D019 Ti3Al, Ir(Al), substituted fraction x = 1/6; DFT-HSE06 (remark: doubtful: it includes the strain energy of another functional's geometry); energy of substitution: 0.1 eV
cubic ScCo (Pm-3m), Hf(Sc), substituted fraction x = 1/16; PET-OMat-S+D3(BJ) (machine-learned potential); energy of substitution: -0.3 eV